zinc blende InP, substitutional strontium on the indium site by DD-RSH-CAM => distance from the Sr atom to its nearest neighbour, P (charge +1) 2.87 Å, displacement of the Sr atom from the lattice site (charge +1) 1.13 Å, distance from the Sr atom to its nearest neighbour, P (charge -1) 2.76 Å, displacement of the Sr atom from the lattice site (charge -1) 0.24 Å